First-principles data

V_Si close to the interface between nitrided SiO₂ and the polar faces of 4H-SiC, 0.6 Å into the 4H-SiC from interface 1, the Si face, (0001), of 4H-SiC against nitrided SiO2, at a site bonded to 3 C + 1 N
functional: HSE06
remark: one site in one model; this method missed its lab check
isotropic C-13 hyperfine coupling of the atom with the most spin (charge state -3): 116.2 MHz